DFT (r2SCAN) run on (001)-oriented YB2C2 surface in P4/mbm, no. 127, terminated by Y over B2C2 finished: work function = 3.69 eV
r2SCAN with HSE06 band edges run on Y3CuO6 in P-1, no. 2, oxygen self-interstitial (remark: further charges may be stable) finished: (0/1-) thermodynamic transition level above the valence band edge = 1.76 eV, (0/1-) thermodynamic transition level below the conduction band edge = 0.49 eV, (1-/2-) thermodynamic transition level above the valence band edge = 2.00 eV, (1-/2-) thermodynamic transition level below the conduction band edge = 0.26 eV